At the r²SCAN+rVV10 level, the reaction ZrCl4 → ZrCl3* + Cl* (dissociative adsorption) on bare α-quartz SiO2(0001), closed by siloxane bridges (1.44 nm² cell) (remark: one edge is a state of the slab's back) shows a theoretical gap of the thin slab with its surface states (before the step) of 6.52 eV and a theoretical gap of the thin slab with its surface states (at the transition state) of 4.79 eV.